Simulation summary

r2SCAN+rVV10 predicts that a shorted capacitor of polar (Pca21) Hf0.5Zr0.5O2 (001) between W(110) electrodes (8 cation planes thick, ordered alloy, bcc W strained to fit the film, single domain, polarization counted from cubic fluorite, with Si in place of all the outermost cations at its top interface, polarized toward the top interface, planes counted from the interface that the polarization points away from) (remark: not checked against measurements) has a density of states at the Fermi level in cation plane 1 of 0.12 per eV per cation, a density of states at the Fermi level in cation plane 2 of 0.0077 per eV per cation, a density of states at the Fermi level in cation plane 3 of 0.00043 per eV per cation, a density of states at the Fermi level in cation plane 4 of 4e-05 per eV per cation, a density of states at the Fermi level in cation plane 5 of 7.7e-05 per eV per cation and a density of states at the Fermi level in cation plane 6 of 0.00075 per eV per cation.